DFT results

At the MACE-MPA-0+D3(BJ) (machine-learned potential) level, AlGa2Sb3 (P3m1, No. 156) shows an elastic stiffness c44 of 22.22 GPa.
At the PET-MAD-S 1.6 (machine-learned potential) level, C6HfNbTi4 (P3m1, No. 156) shows an elastic stiffness c44 of 189.6 GPa, a ν (Hill average) of 0.206, a polycrystalline longitudinal sound velocity of 8.402 km/s, an aggregate shear-wave velocity V_S of 5.112 km/s and a Θ_D (elastic) of 761.2 K.